First-principles data

compound & symmetry & functional & result \\
\hline
Rb$_2$ZnSnO$_4$ & Pca2$_1$ & the study of doping limits (r2SCAN, against HSE06's band edges) & p-type doping limit relative to the valence band maximum 1.13 eV; n-type Fermi-level pinning position below the conduction band edge -0.36 eV \\
B$_2$AsP & P3m1 & the study of doping limits (r2SCAN, against HSE06's band edges) & p-type doping limit relative to the valence band maximum -1.32 eV; n-type Fermi-level pinning position below the conduction band edge -0.05 eV \\
Sn$_3$GeO$_8$ & C2/c & the study of doping limits (r2SCAN, against HSE06's band edges) & p-type doping limit relative to the valence band maximum 1.23 eV; n-type Fermi-level pinning position below the conduction band edge -2.06 eV \\
NaBC & P6$_3$/mmc & the study of doping limits (r2SCAN, against HSE06's band edges) & p-type doping limit relative to the valence band maximum -0.23 eV; n-type Fermi-level pinning position below the conduction band edge 0.87 eV \\
Al$_3$SbTe$_3$ & Cm & the study of doping limits (r2SCAN+rVV10, against HSE06's band edges) & p-type doping limit relative to the valence band maximum 0.66 eV; n-type Fermi-level pinning position below the conduction band edge 0.18 eV; min(n-type doping limit below CBM, p-type doping limit above VBM) 0.18 eV \\
ilmenite NaSbO3 & R-3 & the study of doping limits (r2SCAN, against HSE06's band edges) & p-type doping limit relative to the valence band maximum 1.73 eV; n-type Fermi-level pinning position below the conduction band edge -0.78 eV \\
KNbW$_6$S$_{14}$ & P$\bar{6}$ & the study of doping limits (r2SCAN+rVV10, against HSE06's band edges) & p-type doping limit relative to the valence band maximum 1.35 eV; n-type Fermi-level pinning position below the conduction band edge 0.71 eV; min(n-type doping limit below CBM, p-type doping limit above VBM) 0.71 eV \\
Hf$_7$Ni$_8$Sn$_4$Sb$_4$ & I$\bar{4}$m2 & the study of doping limits (r2SCAN+rVV10, against HSE06's band edges) & p-type doping limit relative to the valence band maximum 0.69 eV; n-type Fermi-level pinning position below the conduction band edge -0.50 eV \\
NaLi$_4$Mg$_4$Zn$_6$Al$_5$Te$_{20}$ & I$\bar{4}$ & the study of doping limits (r2SCAN, against HSE06's band edges) & p-type doping limit relative to the valence band maximum 1.11 eV; n-type Fermi-level pinning position below the conduction band edge 0.94 eV; min(n-type doping limit below CBM, p-type doping limit above VBM) 0.94 eV \\
KMg$_4$As$_3$ & P4/mmm & the study of doping limits (r2SCAN, against HSE06's band edges) & p-type doping limit relative to the valence band maximum 0.23 eV; n-type Fermi-level pinning position below the conduction band edge -0.43 eV \\
SrZrB2S6 & R-3 & the study of doping limits (r2SCAN, against HSE06's band edges) & p-type doping limit relative to the valence band maximum 1.20 eV; n-type Fermi-level pinning position below the conduction band edge 0.50 eV; larger of the n-type and p-type doping limits 1.20 eV \\
Ba$_3$O$_2$(O$_2$) & Cmcm & the study of doping limits (r2SCAN, against HSE06's band edges) & p-type doping limit relative to the valence band maximum 0.09 eV \\
TiO$_2$(B) & - & the study of doping limits (r2SCAN, against HSE06's band edges) & p-type doping limit relative to the valence band maximum 1.77 eV; n-type Fermi-level pinning position below the conduction band edge -0.59 eV \\
Ga5SbAs4 & P21 & the study of doping limits (r2SCAN+rVV10, against HSE06's band edges) & p-type doping limit relative to the valence band maximum -0.97 eV; n-type Fermi-level pinning position below the conduction band edge -0.09 eV \\
Hf3TiB8O20 & P1 & the study of doping limits (r2SCAN, against HSE06's band edges) & p-type doping limit relative to the valence band maximum 1.56 eV \\
Zn$_2$InSbN$_4$ & Pmn2$_1$ & the study of doping limits (r2SCAN+rVV10, against HSE06's band edges) & p-type doping limit relative to the valence band maximum 0.89 eV; n-type Fermi-level pinning position below the conduction band edge -0.40 eV \\
K$_7$NaSn$_8$O$_{12}$ & R3 & the study of doping limits (r2SCAN, against HSE06's band edges) & p-type doping limit relative to the valence band maximum -0.95 eV; n-type Fermi-level pinning position below the conduction band edge 0.61 eV \\
YIn$_{15}$N$_{16}$ & I$\bar{4}$3m & the study of doping limits (r2SCAN+rVV10, against HSE06's band edges) & p-type doping limit relative to the valence band maximum 0.15 eV; n-type Fermi-level pinning position below the conduction band edge -2.74 eV \\
Rb2BeO2 & P21/c & the study of doping limits (r2SCAN, against HSE06's band edges) & p-type doping limit relative to the valence band maximum 0.30 eV; n-type Fermi-level pinning position below the conduction band edge 1.09 eV \\
In$_3$AlO$_6$ & R$\bar{3}$ & the study of doping limits (r2SCAN, against HSE06's band edges) & p-type doping limit relative to the valence band maximum 0.95 eV; n-type Fermi-level pinning position below the conduction band edge -1.39 eV \\
CdIn$_3$GeN$_5$ & P222$_1$ & the study of doping limits (r2SCAN, against HSE06's band edges) & p-type doping limit relative to the valence band maximum 2.02 eV; n-type Fermi-level pinning position below the conduction band edge -1.96 eV \\
TiSi8N12 & Pm & the study of doping limits (r2SCAN, against HSE06's band edges) & p-type doping limit relative to the valence band maximum 0.04 eV \\
NaMg$_2$Al$_2$SbTe$_4$ & C2 & the study of doping limits (r2SCAN+rVV10, against HSE06's band edges) & p-type doping limit relative to the valence band maximum 1.21 eV; n-type Fermi-level pinning position below the conduction band edge 0.83 eV; min(n-type doping limit below CBM, p-type doping limit above VBM) 0.83 eV \\
2H-CuAlO$_2$ & - & the study of doping limits (r2SCAN, against HSE06's band edges) & p-type doping limit relative to the valence band maximum -1.49 eV; n-type Fermi-level pinning position below the conduction band edge 1.28 eV \\